DFT results

At the DFT-r2SCAN level, Ir on Ru's site in amorphous Ru70Ta30 (mean over sites) (remark: not checked against measurements; a learned potential made the glass; sites were chosen for an easy hop of the host's atom) shows an E$_{bind}$ to an adjacent Ru vacancy (> 0 for attraction) of 0.02 eV and a ΔE‡ for the hop into a neighboring Ru vacancy of 0.49 eV.

According to DFT-r2SCAN, amorphous Ru$_{37}$Ta$_{37}$N$_{26}$ with one Ru atom replaced by Au (mean of the per-site values) (remark: not checked against measurements; a learned potential made the glass; only 2 sites gave a value; sites were chosen for an easy hop of the host's atom) has an E$_{bind}$ to an adjacent Ru vacancy (> 0 for attraction) of 0.01 eV.

According to RPBE on r2SCAN geometries, amorphous Ru$_{72}$B$_{28}$ with one Ru atom replaced by Cu (mean of the per-site values) (remark: not checked against measurements; a learned potential made the glass; some hops differ from the host atom's; sites were chosen for an easy hop of the host's atom) has an E$_{bind}$ to an adjacent Ru vacancy (> 0 for attraction) of 0.06 eV.

At the RPBE on r2SCAN geometries level, W on Ru's site in amorphous Ru50Zr50 (mean over sites) (remark: not checked against measurements; a learned potential made the glass; some hops differ from the host atom's; sites were chosen for an easy hop of the host's atom) shows an E$_{bind}$ to an adjacent Ru vacancy (> 0 for attraction) of -0.38 eV.

According to PBEsol on r2SCAN geometries, amorphous Ru$_{50}$Ta$_{50}$ with one Ru atom replaced by In (mean of the per-site values) (remark: not checked against measurements; a learned potential made the glass; only 1 site gave a value; sites were chosen for an easy hop of the host's atom) has an E$_{bind}$ to an adjacent Ru vacancy (> 0 for attraction) of 0.30 eV and a ΔE‡ for the hop into a neighboring Ru vacancy of 0.56 eV.

At the DFT-r2SCAN level, Nb on Ru's site in amorphous Ru50Ta50 (mean over sites) (remark: not checked against measurements; a learned potential made the glass; only 2 sites gave a value; sites were chosen for an easy hop of the host's atom) shows an E$_{bind}$ to an adjacent Ru vacancy (> 0 for attraction) of 0.09 eV and a ΔE‡ for the hop into a neighboring Ru vacancy of 0.37 eV.

According to PBEsol on r2SCAN geometries, amorphous Ru$_{80}$P$_{20}$ with one Ru atom replaced by Mo (mean of the per-site values) (remark: not checked against measurements; a learned potential made the glass; sites were chosen for an easy hop of the host's atom) has an E$_{bind}$ to an adjacent Ru vacancy (> 0 for attraction) of 0.09 eV and a ΔE‡ for the hop into a neighboring Ru vacancy of 0.61 eV.

At the DFT-r2SCAN level, amorphous Ru$_{50}$Zr$_{50}$ with one Ru atom replaced by Cu (mean of the per-site values) (remark: not checked against measurements; a learned potential made the glass; sites were chosen for an easy hop of the host's atom) shows an E$_{bind}$ to an adjacent Ru vacancy (> 0 for attraction) of -0.14 eV and a ΔE‡ for the hop into a neighboring Ru vacancy of 1.00 eV.